Relaxed structures from a DFT study of an O vacancy near the interface of SiO2 on relaxed Si0.25Ge0.75(001)

They can include metastable forms and reference structures, such as a clean host or a free molecule. Learned potentials proposed many of the starting structures, and made any amorphous part.

A reaction's end (Ge70H6O71Si66), relaxed in r2SCAN:
213
Lattice="11.2212 0 0 0 11.2212 0 0.0683 0.5976 30.4881" pbc="T T T"
O 10.561 5.581 0.137
O 11.107 0.303 0.36
O 3.567 11.136 0.425
Ge 6.67 1.183 0.502
Ge 1.667 7.426 0.486
O 5.36 9.308 0.47
Si 4.787 4.835 0.715
Si 6.674 6.392 0.725
Si 0.943 1.474 0.799
Si 10.06 10.354 0.832
Si 9.62 4.497 0.9
Si 5.872 8.377 1.721
Si 2.748 0.382 1.801
Ge 5.659 2.945 1.921
Ge 2.898 5.821 1.874
Ge 8.328 0.187 2.031
Ge 0.09 8.64 1.962
Ge 11.04 3.035 2.098
Ge 8.294 5.754 2.326
Ge 4.157 1.611 3.314
Ge 1.441 4.411 3.32
Ge 4.286 7.273 3.284
Ge 7.03 9.827 3.323
Ge 1.571 10.033 3.305
Ge 9.847 7.274 3.418
Ge 9.698 1.599 3.51
Ge 6.993 4.198 3.587
Ge 0.025 0.143 4.737
Ge 5.568 0.095 4.679
Si 2.812 3.013 4.741
Si 2.901 8.633 4.738
Ge 0.016 5.788 4.768
Ge 5.553 5.755 4.787
Si 8.464 8.619 4.817
Si 8.424 2.946 4.979
Ge 1.422 1.606 6.121
Ge 1.456 7.231 6.11
Ge 7.047 7.178 6.135
Si 4.214 9.985 6.149
Ge 6.978 1.496 6.177
Si 4.153 4.372 6.157
Si 9.844 4.388 6.193
Si 9.841 9.989 6.158
Ge 2.829 0.171 7.533
Ge 5.567 2.972 7.531
Ge 2.801 5.782 7.548
Ge 5.619 8.606 7.529
Ge 11.232 8.604 7.543
Ge 11.236 2.994 7.557
Ge 8.443 5.774 7.565
Ge 8.446 11.353 7.565
Ge 4.188 1.596 8.994
Ge 9.823 1.586 8.973
Ge 7.022 4.346 8.96
Ge 1.418 4.376 8.994
Ge 4.203 7.207 8.955
Ge 9.812 7.21 8.989
Ge 1.432 9.986 8.979
Ge 7.038 9.964 8.988
Si 8.439 2.98 10.348
Si 2.828 3.012 10.383
Ge 5.591 5.77 10.356
Ge 11.192 5.759 10.389
Si 2.835 8.598 10.364
Si 8.419 8.6 10.383
Ge 5.622 11.394 10.384
Ge 11.223 11.384 10.394
Si 9.772 4.347 11.737
Si 4.195 4.388 11.748
Ge 1.429 7.183 11.738
Si 4.217 9.976 11.722
Si 9.79 9.973 11.73
Ge 1.443 1.621 11.769
Ge 7.073 1.609 11.771
Ge 7.005 7.199 11.754
Ge 11.186 3.016 13.148
Ge 5.648 3.072 13.129
Ge 8.392 5.738 13.127
Ge 11.167 8.567 13.087
Ge 2.887 11.389 13.119
Ge 2.808 5.749 13.175
Ge 5.566 8.606 13.164
Ge 8.466 11.37 13.176
Ge 1.381 9.983 14.424
Ge 4.333 1.61 14.522
Ge 9.801 7.109 14.533
Ge 9.836 1.608 14.609
Ge 1.367 4.372 14.626
Ge 4.119 7.233 14.608
Ge 7.061 9.934 14.582
Ge 6.972 4.473 14.671
Si 2.786 2.875 15.874
Si 8.478 8.529 15.935
Si 2.649 8.622 15.931
Si 8.43 3.029 15.954
Ge 0.086 11.38 15.965
Ge 5.749 11.404 16
Ge 11.213 5.833 16.094
Ge 5.522 5.951 16.111
Ge 3.764 10.409 17.036
Si 2.069 0.933 17.102
Si 10.29 9.536 17.094
Si 4.107 4.295 17.164
Si 0.8 7.838 17.244
Si 7.223 1.591 17.342
Ge 9.905 4.211 17.449
Si 7.046 7.366 17.452
H 10.938 3.166 17.902
Si 5.547 2.893 18.298
O 8.37 0.947 18.36
O 3.178 4.929 18.401
O 7.716 6.237 18.401
O 6.508 8.529 18.496
H 3.972 10.098 18.518
O 9.889 9.986 18.631
O 2.015 1.023 18.755
O 0.948 7.674 18.892
H 6.185 4.021 19.018
O 4.519 1.977 19.212
Si 8.853 5.428 19.219
Si 9.011 11.103 19.407
O 0.846 5.192 19.664
Si 3.038 1.722 19.803
Si 2.358 4.643 19.77
O 9.888 6.54 19.819
Si 0.273 6.675 19.979
Si 6.685 9.133 19.994
O 7.745 10.348 20.083
O 2.296 3.097 20.164
O 8.151 4.628 20.448
O 9.996 0.618 20.49
O 5.243 9.678 20.527
H 6.487 2.674 20.647
O 3 5.386 21.028
O 7.17 7.973 21.041
O 3.267 0.879 21.143
O 5.59 5.066 21.113
Si 6.825 4.002 21.16
O 0.643 7.187 21.463
O 4.314 7.455 21.498
Si 4.34 5.862 21.754
Si 4.552 9.011 21.845
Si 10.601 11.474 21.966
O 10.101 9.956 22.183
O 1.001 11.453 22.206
O 3.193 9.775 22.267
Si 2.619 11.306 22.376
O 7.183 3.653 22.694
Si 6.995 7.993 22.661
O 5.726 8.978 22.996
O 9.919 1.239 23.05
Si 0.596 6.934 23.056
O 6.757 6.505 23.248
O 4.203 5.542 23.335
O 11.084 5.533 23.381
O 8.327 8.48 23.375
Si 9.771 9.126 23.517
O 2.059 6.975 23.717
O 3.193 0.67 23.775
O 10.95 8.078 23.782
O 5.31 2.259 24.119
Si 6.693 3.098 24.123
Si 9.429 1.967 24.413
O 9.982 3.461 24.364
Si 3.276 6.239 24.467
O 7.823 2.042 24.596
Si 10.19 5.02 24.624
O 8.805 5.841 24.747
Si 7.198 5.952 24.722
O 9.656 10.085 24.78
Si 4.142 1.412 24.863
O 6.588 4.467 25.014
O 4.092 7.351 25.31
O 2.769 5.074 25.447
O 3.203 2.472 25.632
O 9.989 1.216 25.734
O 6.659 7.051 25.802
O 10.983 5.211 26.012
Si 10.281 10.875 26.005
O 4.768 11.606 25.966
O 0.664 10.655 26.123
Si 3.208 3.872 26.42
Si 5.247 7.6 26.421
O 5.224 9.163 26.859
O 4.642 4.146 27.104
Si 4.531 10.593 27.223
O 9.605 10.293 27.358
O 2.931 10.429 27.417
Si 1.436 10.985 27.516
O 2.164 3.799 27.62
Si 10.723 5.082 27.591
O 4.973 6.699 27.741
O 1.281 1.345 27.772
O 9.219 5.595 27.939
O 10.908 3.542 28.11
Si 5.222 5.163 28.209
O 6.787 4.774 28.341
O 0.582 6.06 28.314
Si 1.133 2.832 28.363
Si 10.304 9.738 28.705
O 0.646 10.212 28.704
O 5.075 11.173 28.654
O 10.344 8.138 28.863
Si 8.062 5.449 29.056
Si 0.177 7.071 29.517
O 4.499 4.995 29.648
H 7.429 2.327 29.747
O 7.528 6.85 29.729
O 1.515 2.81 29.925
O 9.478 10.364 29.939
O 8.661 4.492 30.241
Si 5.101 11.35 30.289
H 2.739 9.047 30.447

A reaction's end (Ge70H6O71Si66), relaxed in HSE06:
213
Lattice="11.2212 0 0 0 11.2212 0 0.0683 0.5976 30.4881" pbc="T T T"
O 10.609 5.543 0.114
O 11.154 0.317 0.364
O 3.593 11.115 0.444
Ge 6.685 1.155 0.484
Ge 1.689 7.42 0.49
O 5.38 9.285 0.477
Si 4.815 4.819 0.717
Si 6.697 6.375 0.743
Si 0.984 1.494 0.792
Si 10.105 10.373 0.837
Si 9.656 4.492 0.902
Si 5.899 8.366 1.732
Si 2.777 0.388 1.807
Ge 5.692 2.929 1.92
Ge 2.928 5.817 1.878
Ge 8.357 0.189 2.031
Ge 0.125 8.648 1.969
Ge 11.076 3.036 2.116
Ge 8.336 5.756 2.333
Ge 4.189 1.613 3.328
Ge 1.479 4.413 3.34
Ge 4.315 7.268 3.295
Ge 7.067 9.824 3.331
Ge 1.604 10.041 3.317
Ge 9.883 7.284 3.431
Ge 9.725 1.6 3.522
Ge 7.031 4.191 3.586
Ge 5.606 0.097 4.691
Ge 0.057 0.147 4.751
Si 2.853 3.018 4.763
Ge 0.053 5.796 4.784
Ge 5.592 5.752 4.793
Si 2.938 8.64 4.751
Si 8.501 8.625 4.836
Si 8.459 2.951 4.995
Ge 1.458 1.61 6.139
Ge 1.494 7.241 6.131
Ge 7.084 7.179 6.148
Ge 7.014 1.503 6.198
Si 4.198 4.377 6.182
Si 9.881 4.395 6.208
Si 4.252 9.989 6.164
Si 9.878 9.995 6.18
Ge 5.658 8.612 7.545
Ge 2.87 0.176 7.554
Ge 0.053 3.003 7.575
Ge 5.613 2.982 7.567
Ge 2.845 5.792 7.571
Ge 8.484 5.783 7.586
Ge 0.052 8.614 7.572
Ge 8.487 11.364 7.589
Ge 4.225 1.6 9.025
Ge 9.866 1.599 9.002
Ge 1.46 4.382 9.016
Ge 7.076 4.361 9.001
Ge 4.246 7.221 8.985
Ge 9.851 7.218 9.017
Ge 1.478 9.996 9.014
Ge 7.076 9.973 9.009
Si 2.865 3.02 10.414
Si 8.5 2.997 10.395
Ge 5.635 5.788 10.393
Ge 11.239 5.766 10.416
Si 2.886 8.613 10.405
Si 8.458 8.614 10.408
Ge 0.052 11.405 10.428
Ge 5.664 11.4 10.416
Si 9.833 9.99 11.748
Ge 1.487 1.638 11.824
Ge 7.111 1.628 11.797
Si 4.236 4.396 11.773
Si 9.848 4.356 11.796
Ge 1.477 7.186 11.767
Ge 7.045 7.226 11.796
Si 4.262 9.992 11.775
Ge 8.441 5.754 13.148
Ge 11.215 8.585 13.097
Ge 0.05 3.042 13.25
Ge 5.679 3.083 13.163
Ge 2.853 5.746 13.21
Ge 5.61 8.628 13.233
Ge 2.941 11.416 13.178
Ge 8.515 11.397 13.191
Ge 9.857 7.129 14.538
Ge 1.421 9.993 14.45
Ge 4.379 1.642 14.604
Ge 7.111 10 14.624
Ge 9.861 1.626 14.657
Ge 7.011 4.493 14.684
Ge 4.146 7.223 14.654
Ge 1.499 4.375 14.756
Si 8.541 8.57 15.918
Si 8.436 3.055 15.987
Si 2.678 8.624 15.959
Ge 0.134 11.403 15.983
Si 2.953 2.908 16.086
Ge 0.042 5.86 16.112
Ge 5.578 5.948 16.143
Ge 5.801 11.466 16.076
Ge 3.818 10.403 17.042
Si 10.336 9.559 17.095
Si 2.116 0.903 17.158
Si 0.818 7.86 17.272
Ge 9.944 4.231 17.436
Si 4.327 4.331 17.449
Si 7.086 7.415 17.387
Si 7.239 1.689 17.46
H 10.956 3.178 17.914
O 8.472 0.994 18.328
O 7.768 6.295 18.333
O 6.502 8.566 18.415
O 3.281 5.081 18.517
H 4.006 10.059 18.517
O 9.904 9.985 18.629
O 2.007 0.836 18.82
Si 5.659 2.867 18.785
O 0.892 7.694 18.924
O 4.494 1.764 19.213
Si 8.835 5.428 19.171
Si 9.031 11.117 19.374
O 0.849 5.201 19.606
Si 3 1.643 19.811
Si 2.344 4.639 19.763
O 2.268 3.062 19.915
O 9.86 6.48 19.873
Si 6.668 9.179 19.903
Si 0.242 6.655 19.98
O 7.706 10.408 19.978
O 7.993 4.606 20.296
O 9.983 0.601 20.494
O 5.227 9.701 20.451
Si 6.499 4.067 20.685
O 5.483 5.316 20.938
O 7.176 8.032 20.941
O 2.889 5.188 21.168
O 4.013 7.503 21.175
O 3.19 1.029 21.275
O 0.612 7.109 21.477
Si 4.195 5.973 21.649
Si 4.441 8.976 21.676
Si 10.577 11.426 21.957
O 6.598 3.226 22.072
H 6.651 11.444 22.065
O 3.15 9.799 22.154
O 10.032 9.93 22.187
O 0.961 11.368 22.168
Si 2.559 11.293 22.395
Si 6.943 7.971 22.542
H 6.714 11.258 22.781
O 5.541 8.743 22.864
O 6.909 6.438 23.019
O 9.989 1.217 23.057
Si 0.448 6.84 23.054
O 10.927 5.438 23.349
O 4.217 5.872 23.261
O 8.129 8.636 23.364
Si 9.644 9.102 23.503
Si 6.486 2.947 23.664
O 10.725 7.95 23.72
O 1.872 6.895 23.79
O 3.049 0.533 23.866
O 5.167 2.084 23.973
O 7.725 2.037 24.136
Si 9.313 1.929 24.332
O 9.915 3.394 24.46
O 6.46 4.345 24.497
Si 7.09 5.84 24.513
Si 3.184 6.253 24.451
Si 10.087 4.962 24.645
O 8.671 5.717 24.803
O 9.639 9.999 24.805
Si 4.084 1.292 24.859
O 2.855 4.92 25.282
O 3.845 7.345 25.436
O 6.416 6.879 25.573
O 9.637 1.152 25.715
O 3.244 2.376 25.699
O 4.791 11.517 25.936
O 10.933 5.241 25.986
Si 10.153 10.876 26.013
O 0.551 10.819 26.107
Si 3.265 3.824 26.383
Si 5.145 7.531 26.378
O 5.188 9.094 26.823
O 4.691 4.151 27.064
Si 4.493 10.524 27.194
O 2.877 10.426 27.316
O 9.547 10.252 27.375
Si 1.401 11.032 27.473
O 2.217 3.829 27.587
Si 10.734 5.11 27.574
O 5.024 6.673 27.743
O 1.332 1.38 27.804
O 9.238 5.598 27.965
O 10.962 3.576 28.085
Si 5.259 5.138 28.206
O 6.821 4.745 28.344
O 0.595 6.103 28.27
Si 1.186 2.877 28.357
O 0.63 10.226 28.648
O 5.015 11.086 28.643
Si 10.298 9.739 28.708
O 10.351 8.146 28.902
Si 8.082 5.431 29.075
Si 0.197 7.072 29.51
O 4.542 4.975 29.645
H 7.445 2.31 29.732
O 7.536 6.824 29.744
O 1.542 2.858 29.925
O 9.51 10.388 29.951
O 8.685 4.479 30.259
Si 5.102 11.308 30.274
H 2.758 9.036 30.434

A reaction's end (Ge70H6O71Si66), relaxed in HSE06:
213
Lattice="11.2212 0 0 0 11.2212 0 0.0683 0.5976 30.4881" pbc="T T T"
O 10.569 5.588 0.117
O 11.152 0.308 0.364
O 5.396 9.288 0.442
O 3.6 11.108 0.438
Ge 6.686 1.164 0.486
Ge 1.683 7.418 0.499
Si 4.815 4.826 0.713
Si 6.702 6.377 0.739
Si 0.988 1.483 0.781
Si 10.104 10.361 0.833
Si 9.652 4.501 0.901
Si 5.893 8.372 1.712
Si 2.777 0.376 1.801
Ge 5.68 2.929 1.919
Ge 2.923 5.812 1.881
Ge 8.352 0.182 2.025
Ge 0.114 8.639 1.978
Ge 11.079 3.035 2.1
Ge 8.324 5.745 2.342
Ge 4.177 1.606 3.327
Ge 1.469 4.406 3.342
Ge 4.308 7.27 3.288
Ge 7.053 9.821 3.326
Ge 1.593 10.036 3.318
Ge 9.869 7.274 3.439
Ge 9.718 1.599 3.51
Ge 7.013 4.184 3.593
Ge 0.039 0.138 4.749
Ge 5.589 11.307 4.693
Si 2.835 3.004 4.767
Ge 5.572 5.745 4.796
Ge 0.036 5.782 4.791
Si 2.922 8.629 4.751
Si 8.479 8.614 4.837
Si 8.443 2.937 4.994
Ge 1.435 1.596 6.143
Ge 1.477 7.229 6.135
Ge 6.996 1.489 6.201
Si 4.177 4.364 6.185
Si 9.859 4.381 6.215
Ge 7.062 7.168 6.155
Si 4.23 9.976 6.168
Si 9.856 9.984 6.181
Ge 2.84 0.157 7.56
Ge 0.025 2.981 7.583
Ge 5.585 2.962 7.573
Ge 2.82 5.774 7.578
Ge 8.457 5.765 7.595
Ge 0.025 8.597 7.575
Ge 5.629 8.593 7.553
Ge 8.46 11.345 7.596
Ge 4.19 1.58 9.034
Ge 9.832 1.579 9.014
Ge 7.044 4.339 9.01
Ge 1.432 4.361 9.02
Ge 4.22 7.198 8.997
Ge 9.825 7.202 9.027
Ge 1.446 9.978 9.024
Ge 7.044 9.953 9.016
Si 2.828 2.998 10.427
Si 8.458 2.971 10.409
Ge 11.204 5.735 10.423
Ge 5.603 5.759 10.41
Si 2.851 8.587 10.413
Si 8.42 8.592 10.418
Ge 5.624 11.374 10.424
Ge 11.231 11.38 10.443
Ge 1.437 1.621 11.836
Ge 7.058 1.604 11.812
Si 9.805 4.33 11.808
Si 4.201 4.364 11.795
Ge 1.444 7.152 11.771
Ge 7.02 7.193 11.811
Si 4.228 9.96 11.787
Si 9.78 9.972 11.768
Ge 11.16 8.536 13.085
Ge 5.639 3.053 13.201
Ge 2.813 5.712 13.228
Ge 8.409 5.722 13.181
Ge 5.578 8.583 13.244
Ge 2.897 11.395 13.171
Ge 8.448 11.378 13.219
Ge 11.206 3.014 13.273
Ge 1.365 9.956 14.399
Ge 4.319 1.605 14.623
Ge 9.832 7.093 14.576
Ge 9.765 1.623 14.696
Ge 6.982 4.463 14.73
Ge 4.133 7.168 14.672
Ge 7.061 9.952 14.652
Ge 1.438 4.349 14.766
Si 2.642 8.602 15.89
Ge 11.246 11.324 15.914
Si 8.502 8.523 15.955
Si 2.858 2.86 16.081
Si 8.37 3.051 16.106
Ge 5.718 11.397 16.095
Ge 11.237 5.832 16.171
Ge 5.553 5.897 16.206
Ge 3.693 10.373 17.047
Si 1.943 0.848 17.1
Si 10.307 9.503 17.125
Si 0.862 7.853 17.262
Si 7.141 1.611 17.509
Si 4.25 4.266 17.461
Si 7.066 7.386 17.456
Ge 9.897 4.254 17.568
H 10.907 3.199 18.047
O 8.406 0.964 18.36
O 3.232 5.077 18.502
O 7.765 6.321 18.461
O 6.497 8.577 18.45
H 3.853 9.962 18.51
O 9.889 9.984 18.646
O 1.614 0.812 18.746
O 4.072 1.454 18.7
Si 5.329 2.547 18.74
O 1.183 7.737 18.896
Si 8.979 5.663 19.298
Si 9.018 11.11 19.401
Si 2.753 1.532 19.641
H 6.969 3.717 19.628
O 0.896 5.27 19.735
O 10.055 6.823 19.662
O 2.215 3.028 19.848
Si 2.362 4.611 19.785
Si 6.667 9.182 19.942
Si 0.418 6.802 19.969
O 7.713 10.402 20.052
H 5.322 2.728 20.213
O 9.986 0.625 20.489
O 5.222 9.699 20.481
O 8.379 5.181 20.75
Si 6.944 4.428 20.922
O 5.632 5.379 20.975
O 7.173 8.033 20.98
O 3.147 0.937 21.076
O 3.047 5.076 21.159
O 4.038 7.48 21.241
O 0.706 7.242 21.489
Si 4.288 5.942 21.673
Si 4.452 8.97 21.713
Si 10.597 11.461 21.946
O 6.91 3.437 22.201
O 3.158 9.798 22.181
O 10.046 9.969 22.183
O 0.981 11.398 22.168
Si 2.589 11.314 22.326
Si 6.965 7.998 22.584
O 5.57 8.786 22.898
O 10.024 1.268 23.038
O 6.911 6.472 23.096
Si 0.54 6.947 23.066
O 4.267 5.822 23.285
O 11.042 5.533 23.362
O 8.179 8.642 23.377
Si 9.681 9.152 23.511
O 3.153 0.653 23.736
Si 6.628 3.028 23.749
O 10.804 8.042 23.746
O 1.975 7 23.783
O 5.276 2.171 23.929
O 7.798 2.036 24.231
Si 9.401 1.98 24.337
O 9.954 3.471 24.383
Si 3.25 6.297 24.457
O 6.584 4.393 24.637
Si 10.174 5.028 24.628
Si 7.183 5.902 24.59
Si 4.16 1.373 24.787
O 8.777 5.818 24.792
O 9.636 10.086 24.79
O 2.837 5.006 25.316
O 3.961 7.379 25.416
O 3.306 2.457 25.614
O 9.807 1.231 25.713
O 6.533 6.946 25.654
O 4.807 11.575 25.888
O 10.991 5.239 25.997
Si 10.222 10.919 25.999
O 0.614 10.775 26.08
Si 3.282 3.873 26.365
Si 5.223 7.587 26.402
O 5.258 9.159 26.813
O 4.702 4.218 27.047
Si 4.54 10.582 27.161
O 2.93 10.434 27.293
O 9.6 10.311 27.362
Si 1.449 11.02 27.451
O 2.243 3.81 27.574
Si 10.759 5.097 27.58
O 1.36 1.372 27.754
O 5.057 6.731 27.764
O 9.258 5.587 27.956
O 10.982 3.558 28.074
Si 5.273 5.184 28.204
Si 1.208 2.858 28.336
O 6.83 4.769 28.338
O 0.614 6.076 28.302
O 0.677 10.232 28.636
O 5.041 11.148 28.619
Si 10.34 9.754 28.686
O 10.387 8.156 28.842
Si 8.099 5.437 29.07
Si 0.199 7.08 29.508
O 4.545 5 29.635
H 7.446 2.324 29.736
O 7.557 6.83 29.747
O 1.557 2.823 29.905
O 9.539 10.372 29.936
O 8.694 4.479 30.252
Si 5.113 11.323 30.26
H 2.755 9.037 30.452
